Computed values

Q: What does HSE06 hybrid DFT give for Si(O) in monoclinic ZrO₂ (space group P2₁/c) (on the 4e position, fractional coordinates 0.43, 0.17, 0.66) (remark: further charges may be stable)?
A: The transition level above valence band (+4/+2) is 3.39 eV, the transition level below conduction band (+4/+2) is 1.86 eV, the transition level above valence band (+2/0) is 4.32 eV, the transition level below conduction band (+2/0) is 0.94 eV, the transition level above valence band (0/-2) is 4.67 eV and the transition level below conduction band (0/-2) is 0.59 eV.

Task: estimate the r²SCAN with HSE06 band edges result for Al on Si's site in alpha-SrSiO3 (space group C2/c) (site 8f at 0.12 0.46 0.25) (remark: further charges may be stable).
Answer: unpaired electrons (charge 0) 1 and unpaired electrons (charge -1) 0.00

Task: estimate the r²SCAN+rVV10 with HSE06 band edges result for Mg(Ga) in monoclinic Cu₂Ga₂Te₃S (space group C2).
Answer: transition level above valence band (0/-1) 0.04 eV and transition level below conduction band (0/-1) 1.44 eV

Q: What does HSE06 hybrid DFT give for the (11-20) surface of rhombohedral Nd(HCO₂)₃ (space group R3m) (O-terminated, with H, C and O beneath, from the bulk band edges) (remark: 4f levels left out)?
A: The electron affinity is 1.71 eV.